Calculated properties

Ra2ZrSnO6 (Fm-3m), substitutional K impurity at the Ra site (K_Ra), site fraction 1/8
functional: LDA
maximum spin magnetic moment on a single atom: 0.037 μ_B

Ti4ZnInO2 (P-6m2), neutral Ti vacancy (V_Ti) (site 2 of 2), 32-atom cell, chemical potentials of the pure elements
functional: PBEsol
formation energy: 1.5 eV

Hf2TaSe6, 2D form
functional: rMS-RPBEl
remark: doubtful
density of states within about 0.4 eV of the Fermi energy: 0.376 states/eV per atom

In6GaP7 (P1), neutral In vacancy (V_In) (site 3 of 3), 28-atom supercell
functional: r2SCAN
computed maximum bandgap in the neighbourhood of the Fermi energy: 1.105 eV
computed energy gap between occupied and unoccupied states: 0.000 eV

SrIrSi (P4/nmm)
functional: MACE-MPA-0 (machine-learned potential)
remark: doubtful: it relaxed to a cell whose proportions differ from the given one's by over 8%
lowest optical-branch frequency at the BZ center (negative for an imaginary mode): 90.72 cm⁻¹

Na3AgAu2C6 (C2/m)
functional: HSE06
incompressibility: 43 GPa

CrRh8(110) slab (I4/mmm), thickness t = 11.3 Å
functional: HSE06
computed band-gap energy: 0.0 eV

ScNi2AsO6 (R3), neutral Ni vacancy (V_Ni) (site 1 of 2), 40-atom supercell
functional: PBEsol
total magnetization of the cell: 4 μ_B
maximum spin magnetic moment on a single atom: 1.458 μ_B